Simulation summary

## m-hafnia, hafnium-site silicon (Si_Hf), in its lowest form at each charge
r2SCAN results
remark: the supercell may bias an open shell's anisotropy; not checked against measurements
linear strain dependence of the formation energy under in-plane biaxial tension on (001), defect charge -1, Fermi level pinned at the valence band edge: -26 meV/%
strain coefficient of the formation energy for uniaxial stress along [100], tension positive, charge state q = -1, EF = VBM: -81 meV/%